Calculated properties

Sn3C2 (I-4m2) by PBEsol -> atomic volume 18 Å3/atom
MnFe3CoNi3 (Imm2), in the unit cell of MnFe3PtNi3 by PBEsol -> mean density of states in a window of roughly ±0.2 eV centred on EF 1.166 states/eV per atom, largest on-site spin moment 2.894 μ_B
Ge3SiC4 (P-6m2), ε_[11-20] = +1%, uniaxial by evGW@r2SCAN -> theoretical minimum direct energy gap 2.207 eV
Ca3In2O6 (I4/mmm) by r2SCAN -> atomic volume 15 Å3/atom
InAlTe2 (Cm), ε_[100] = -1.5%, uniaxial by GAM (remark: doubtful: it relaxed to a cell whose proportions differ from the given one's by over 8%) -> atomic volume 39 Å3/atom
Si3Ge7 (I-4m2), +0.8% uniaxial strain along [100] by PET-OMAD-S (machine-learned potential) -> strain energy per atom 0.469 meV atom⁻¹, stress along the uniaxial loading direction (positive for tension) 0.866 GPa
PSF3 (trifluorophosphine sulfide) (Pmn2_1) by DD-r2SCANH -> theoretical minimum direct energy gap 8.883 eV
CB4Cl6O (R3m), applied [0001]–[11-20] shear of +1.5% by rev-vdW-DF2 (remark: doubtful: the result may have an error that comes from the set-up or the analysis) -> hole eff. mass (directional harmonic avg.) 5.242 m_e
Pt2In3 (P-3m1), ε_[11-20] = -2%, uniaxial by r2SCAN -> mean ε_trans 0.751 %
Sr2FeNbO6 (strontium iron niobate) (C2/m), +2.4% uniaxial deformation along [010], cell otherwise fixed by PBEsol+DMFT (remark: not the ground state) -> theoretical bandgap 2.6 eV; vs lab value: unstrained Sr2FeNbO6 (cubic double perovskite, Fm-3m): band gap = 2.06 eV
C2H12Ga2N2 (P21/c), at 8 GPa by vdW-DF-C09 -> theoretical minimum direct energy gap 4.487 eV
RaP2O6 (P-31m) by r2SCAN -> G_Hill 79.42 GPa, Young's modulus E in the Hill approximation 201.9 GPa, elastic tensor component C11 341.6 GPa, elastic tensor component C12 98.33 GPa, elastic tensor component C13 56.28 GPa
Bi2TeO6 (Cmce) by r2SCAN -> theoretical bandgap 2.0 eV
AuSnBi (P3m1) by OFR2 -> ΔEf -0.1 eV atom⁻¹
RhCd3Cu4 (I4/mmm), on the lattice of RhAu3Cu4 by LDA -> mean density of states in a window of roughly ±0.2 eV centred on EF 0.398 states/eV per atom
Mo3W3Si2 (R32), +2% biaxial strain in the (0001) plane by r2SCAN -> atomic volume 15 Å3/atom